First-principles data

compound & symmetry & theory & result \\
\hline
calcium bismuth antimonide Ca5Bi2Sb2 & Cmce & r2SCAN+rVV10 & 5p-projected electron count per Sb site in the occupied bands 4.5; band center ε_5p − EF of occupied Sb states -2.72 eV \\
intermetallic Sr3Au3Zn2 & Cmcm & r2SCAN & resistivity × MFP, worst axis 31.9 ×10⁻¹⁶ Ω m² \\
Ba8Bi4OF2 & I4/mmm & r2SCAN+rVV10 & VB1–VB2 splitting 0.00 eV \\
potassium protactinium bromide K2PaBr6 & P21/c & r2SCAN+rVV10 & me* along b 17 m_0; electron effective mass me* at 17° from the (001) normal 24 m_0 \\
cesium chromium tin oxide CsCr2SnO8 & C2/m & r2SCAN+U & first-neighbor distance r(Cr–O) 1.60 angstrom; first-neighbor distance r(Sn–O) 2.04 angstrom; first-neighbor distance r(Cs–O) 3.15 angstrom \\
chromium rhodium titanium oxide CrRhTiO6 & P42nm & r2SCAN+U & mean atomic volume 10.2 A^3/atom \\
barium chromium fluoride Ba2CrF6 & Cmce & r2SCAN+U & site-resolved magnetic moment (Cr) 3.06 μB \\
cesium calcium chloride Cs2CaCl4 & I4/mmm & r2SCAN+rVV10 & Ca quadrupolar coupling magnitude 0.376 MHz; highest nuclear quadrupole resonance frequency of calcium 0.081 MHz \\